{"compound": "TiW", "space_group": "P3m1", "method": "r2SCAN", "formation energy [eV/atom]": 0.3}
{"compound": "TiWCo3Al3", "space_group": "R-3m", "method": "r2SCAN", "formation energy [eV/atom]": -0.2}
{"compound": "Sr2TiHfO6", "space_group": "Amm2", "method": "TPSS", "remark": "doubtful: it includes the strain energy of another functional's geometry", "formation energy [eV/atom]": -3.3}
{"compound": "Zn6SSe5", "space_group": "C2/m", "method": "PBE", "formation energy [eV/atom]": -0.4}
{"compound": "PtIn2", "space_group": "Fm-3m", "method": "MACE-MPA-0 (machine-learned potential)", "formation energy [eV/atom]": -0.5}
{"compound": "Al2B4N3P3", "space_group": "P3m1", "method": "LDA", "remark": "doubtful: it includes the strain energy of another functional's geometry", "formation energy [eV/atom]": -0.2}
{"compound": "TaVN2", "space_group": "P4/mmm", "method": "PBE", "remark": "not the ground state; doubtful: it includes the strain energy of another functional's geometry", "formation energy [eV/atom]": -0.9}
{"compound": "La2CCl", "space_group": "R-3m", "method": "SevenNet-l3i5 (machine-learned potential)", "formation energy [eV/atom]": -1.1}
{"compound": "B2NSb", "space_group": "Cmm2", "method": "r2SCAN", "remark": "doubtful: it includes the strain energy of another functional's geometry", "formation energy [eV/atom]": 0.6}
{"compound": "HgCd2S2Se", "space_group": "P3m1", "method": "MACE-MPA-0 (machine-learned potential)", "formation energy [eV/atom]": -0.5}
{"compound": "CoP", "space_group": "Fm-3m", "method": "LAK", "remark": "doubtful: it includes the strain energy of another functional's geometry", "formation energy [eV/atom]": 0.2, "experiment": "CoP (orthorhombic, Pnma): formation enthalpy = -30 kcal/mol (298 K)"}
{"compound": "PbHgSeTe", "space_group": "P3m1", "method": "PBE", "formation energy [eV/atom]": -0.2}
{"compound": "Ga2AlP2As", "space_group": "P3m1", "method": "PBEsol", "remark": "doubtful: it includes the strain energy of another functional's geometry", "formation energy [eV/atom]": -0.4}
{"compound": "BiSb3S2Te4", "space_group": "R3m", "method": "PET-OMat-S+D3(BJ) (machine-learned potential)", "formation energy [eV/atom]": -0.2}
{"compound": "Sn2SbNbO6", "space_group": "Pmm2", "method": "PBE", "remark": "doubtful: it includes the strain energy of another functional's geometry", "formation energy [eV/atom]": -1.5}
{"compound": "MoP", "space_group": "P63/mmc", "method": "MACE-MPA-0 (machine-learned potential)", "formation energy [eV/atom]": -0.6}
{"compound": "Y2MnSbO7", "space_group": "Imma", "method": "PBE+U", "formation energy [eV/atom]": -3.0}
{"compound": "Pb3CdTe4", "space_group": "Imma", "method": "LDA", "formation energy [eV/atom]": -0.3}
{"compound": "In4BP5", "space_group": "Cm", "method": "PBE", "formation energy [eV/atom]": -0.1}
{"compound": "ordered AlP0.25As0.75", "space_group": "Pmm2", "method": "PBEsol", "formation energy [eV/atom]": -0.5}
{"compound": "La2MnVO6", "space_group": "P4/mmm", "method": "PBE", "formation energy [eV/atom]": -2.7}
{"compound": "Ti3NiSi4", "space_group": "Pm", "method": "PBE", "remark": "doubtful: it includes the strain energy of another functional's geometry", "formation energy [eV/atom]": -0.5}
{"compound": "FeNiCl4", "space_group": "Cmmm", "method": "r2SCAN", "formation energy [eV/atom]": -1.0}
{"compound": "Hf3Ge3N8", "space_group": "Imm2", "method": "MACE-MPA-0+D3(BJ) (machine-learned potential)", "formation energy [eV/atom]": -0.8}
{"compound": "InGaScAlSe6", "space_group": "R3", "method": "PBE", "remark": "doubtful: it includes the strain energy of another functional's geometry", "formation energy [eV/atom]": -0.8}
{"compound": "AlNbO4", "space_group": "P21", "method": "SevenNet-l3i5 (machine-learned potential)", "formation energy [eV/atom]": -2.6}
{"compound": "AuScCl4", "space_group": "C2/m", "method": "PBE+D3(BJ)", "formation energy [eV/atom]": -1.4}
{"compound": "ordered Sn0.75Si0.75Ge0.5C", "space_group": "P3m1", "method": "r2SCAN+rVV10", "remark": "doubtful: it includes the strain energy of another functional's geometry", "formation energy [eV/atom]": 0.3}
{"compound": "TiPbCSn", "space_group": "P3m1", "method": "PBE", "formation energy [eV/atom]": 0.8}
{"compound": "Mo2Pt3", "space_group": "P-3m1", "method": "MACE-MPA-0 (machine-learned potential)", "formation energy [eV/atom]": 0.1}
{"compound": "Heusler LiAg2Sn", "space_group": "Fm-3m", "method": "PBEsol", "formation energy [eV/atom]": -0.3}
{"compound": "Nb3VC2", "space_group": "P3m1", "method": "r2SCAN+D3(BJ)", "formation energy [eV/atom]": -0.6}